DFT results

Task: estimate the PET-OMat-S (machine-learned potential) result for K4Cu2PSb [Amm2] (remark: without LO-TO splitting).
Answer: highest phonon wavenumber at q = 0 (without LO–TO splitting) 342 cm⁻¹

Task: estimate the PET-OMat-S (machine-learned potential) result for MgPb2ZnS4 [I-4] (remark: doubtful: it relaxed to a cell whose proportions differ from the given one's by over 8%; without LO-TO splitting).
Answer: highest phonon wavenumber at q = 0 (without LO–TO splitting) 305 cm⁻¹

Q: What does DFT-PBEsol give for ordered Si0.375Ge0.625 [P-43m] (remark: without LO-TO splitting)?
A: The highest phonon wavenumber at q = 0 (without LO–TO splitting) is 402 cm⁻¹.

Q: What does PET-OMAD-S (machine-learned potential) give for Y3HfN4 [Cmmm] (remark: without LO-TO splitting)?
A: The highest phonon wavenumber at q = 0 (without LO–TO splitting) is 602 cm⁻¹.

Q: What does SevenNet-l3i5 (machine-learned potential) give for CoNi2In [I-4m2] (remark: doubtful: it relaxed to a cell whose proportions differ from the given one's by over 8%; without LO-TO splitting)?
A: The highest phonon wavenumber at q = 0 (without LO–TO splitting) is 236 cm⁻¹.

Q: What does MACE-MPA-0 (machine-learned potential) give for Sr3Al3Ge2NbO14 [P321] (remark: without LO-TO splitting)?
A: The highest phonon wavenumber at q = 0 (without LO–TO splitting) is 818 cm⁻¹.

Task: estimate the MACE-MPA-0 (machine-learned potential) result for HfCo2Ni2In3 [P-4m2] (remark: without LO-TO splitting).
Answer: highest phonon wavenumber at q = 0 (without LO–TO splitting) 200 cm⁻¹

Task: estimate the SevenNet-0+D3(BJ) (machine-learned potential) result for Zr2PdS6 [P-1] (remark: doubtful: it relaxed to a cell whose proportions differ from the given one's by over 8%; without LO-TO splitting).
Answer: highest phonon wavenumber at q = 0 (without LO–TO splitting) 471 cm⁻¹

Q: What does SevenNet-l3i5 (machine-learned potential) give for PdNiSi [P4/nmm] (remark: without LO-TO splitting)?
A: The highest phonon wavenumber at q = 0 (without LO–TO splitting) is 402 cm⁻¹.

Task: estimate the PET-MAD-S 1.6 (machine-learned potential) result for LiCa2AgCl6 [R3] (remark: without LO-TO splitting).
Answer: highest phonon wavenumber at q = 0 (without LO–TO splitting) 258 cm⁻¹

Q: What does r2SCAN+D3(BJ) give for C10H5FN2 [P-1] (under 1.5 GPa) (remark: without LO-TO splitting)?
A: The highest phonon wavenumber at q = 0 (without LO–TO splitting) is 3238 cm⁻¹.

Q: What does MACE-MPA-0 (machine-learned potential) give for BeHgZn2Te2Se2 [P1] (remark: without LO-TO splitting)?
A: The highest phonon wavenumber at q = 0 (without LO–TO splitting) is 425 cm⁻¹.

Q: What does DFT-PBEsol give for Sc5FeAg4 [P4/mmm] (remark: without LO-TO splitting)?
A: The highest phonon wavenumber at q = 0 (without LO–TO splitting) is 294 cm⁻¹.

Q: What does MACE-MPA-0 (machine-learned potential) give for YOs2Ge2 [I4/mmm] (remark: without LO-TO splitting)?
A: The highest phonon wavenumber at q = 0 (without LO–TO splitting) is 254 cm⁻¹.

Q: What does SevenNet-0 (machine-learned potential) give for ordered Ti2In0.5Ga0.5 [C2/m] (remark: doubtful: it relaxed to a cell whose proportions differ from the given one's by over 8%; without LO-TO splitting)?
A: The highest phonon wavenumber at q = 0 (without LO–TO splitting) is 225 cm⁻¹.

Q: What does DFT (LDA) give for GaAlPAs [Pmm2] (remark: without LO-TO splitting)?
A: The highest phonon wavenumber at q = 0 (without LO–TO splitting) is 429 cm⁻¹.